Computed values

- trigonal Hf<sub>3</sub>S<sub>4</sub>Se<sub>2</sub> (No. 164), P-3m1 configuration, 17% heteroatomic pairs: DFT (LDA) (remark: doubtful: it includes the strain energy of another functional's geometry) energy relative to the P-3m1 order with 33% unlike pairs 3.698 meV/atom